When orthorhombic TmPdP (Pnma) is calculated with r²SCAN+rVV10, the bulk modulus is 138 GPa. When orthorhombic BaCu3O4 (Cmmm) is calculated with r²SCAN, the bulk modulus is 88 GPa.